Calculated properties

Compound & Symmetry & System & Functional & Remark & Surface energy σ [J/m²] \\
\hline
ScGa$_{2}$RhO$_{6}$(10-11) surface & R-3m, no. 166 & - & r²SCAN & perhaps lowered by a distortion & 1.59 \\
MnAg$_{3}$(114) surface & Imma, no. 74 & - & r²SCAN & - & 1.06 \\
NaCuMgSiS$_{4}$(010) surface & Pc, no. 7 & - & r²SCAN & - & 0.42 \\
SrHgZn$_{4}$(11-22) surface & P-6m2, no. 187 & - & r²SCAN & - & 0.83 \\
Nb$_{5}$VBi(001) surface & P4/nmm, no. 129 & - & r²SCAN & - & 0.13 \\
dysprosium disilicate(001) surface & P-1, no. 2 & alternate slab termination & r²SCAN & - & 1.08 \\
rhombohedral germanium monoselenide(01-12) surface & - & - & r2SCAN+rVV10 & - & 0.35 \\
HgAl$_{2}$SiAs$_{4}$(100) surface & I-42m, no. 121 & - & r²SCAN & - & 0.83 \\